Calculated properties

- cadmium iodide, nanosheet, both in-plane lattice constants changed by +1%: DFT-r2SCAN mh* (harmonic average over directions) 0.665 m_0, strain energy Es 0.892 meV atom⁻¹, avg. in-plane σ2D (tension > 0) 0.363 N/m